DFT results

## PbBaH$_4$ (P-6m2)
PET-OMat-S (machine-learned potential) results
formation energy from the elements: 0.02 eV per atom